First-principles data

r2SCAN run on Na6MnS4 (P63mc) finished: electrons per atom (filled shells, Mn 3d) = 5.4, band centre from the valence band top (filled shells, Mn 3d) = -2.17 eV, electrons per atom (filled shells, S 3p) = 5.3, band centre from the valence band top (filled shells, S 3p) = -1.93 eV
r2SCAN run on monoclinic ZrSn(PO4)2 (C2/m) finished: electron mass (along b) = 1.3 m_e, electron mass (along c) = 4.3 m_e, electron mass (along a) = 13 m_e